Simulation summary

- C₂N₃Si₂V₃ (#160): N12 (remark: doubtful: it includes the strain energy of another functional's geometry) ΔEf -0.4 eV per atom